formula & system & functional & remark & ⁶⁷Zn quadrupole coupling constant (C_Q) [MHz] \\
\hline
a-InGaZnO4 at a low density of 4.75 g/cm³ & Zn atom (bonded to 4 O; 3.49 Å from the defect) at interstitial H (charge +1; as a hydroxyl; nearest metals Ga at 2.5 Å, In at 2.8 Å, In at 2.9 Å, In at 3.0 Å and In at 3.0 Å) & LAK on r2SCAN geometries & such values missed their lab check; a learned potential made the glass; includes a lasting rearrangement of the glass & 17.0 \\